First-principles data

According to SOGGA, NaFeO3 (No. 148) has a hole mass (harmonic mean over directions) of 3.790 m_e and a largest spin moment on one atom of 2.144 μB.

At the TASK level, COS (R3m) (+1% biaxial strain in the (10-10) plane) (remark: doubtful) shows a hole mass (harmonic mean over directions) of 5.126 m_e.

At the HSE06 level, Sc2VAsO8 (No. 82) (ε = +2% along [001], all other strain components zero) (remark: doubtful) shows a hole mass (harmonic mean over directions) of 2.593 m_e.

At the r2SCAN level, SrCu2O4 (No. 88) (+3.6% shear, axes [110] and [001]) (remark: doubtful: two programs disagree under PBEsol) shows a hole mass (harmonic mean over directions) of 5.301 m_e.

According to LAK, Sr3In2O6 (I4/mmm) has a hole mass (harmonic mean over directions) of 0.903 m_e.

At the TASK level, Sr2Ta2O7 (No. 36) ((001) plane strained biaxially by +3%) (remark: doubtful) shows a hole mass (harmonic mean over directions) of 1.865 m_e.

According to v2-sregTM, YZrSbO6 (No. 163) (remark: doubtful) has a hole mass (harmonic mean over directions) of 1.945 m_e.

At the rev-vdW-DF2 level, C6H3I3 (No. 19) (pressurized to 4.5 GPa) shows a hole mass (harmonic mean over directions) of 1.068 m_e.